Computed values

r²SCAN run on La5Rh in No. 12 finished: 11 component of the elastic stiffness tensor in Voigt notation = 47.1 GPa, 12 component of the elastic stiffness tensor in Voigt notation = 16.8 GPa, 13 component of the elastic stiffness tensor in Voigt notation = 11.3 GPa, 22 component of the elastic stiffness tensor in Voigt notation = 71.9 GPa, 23 component of the elastic stiffness tensor in Voigt notation = 13.4 GPa, 33 component of the elastic stiffness tensor in Voigt notation = 37.2 GPa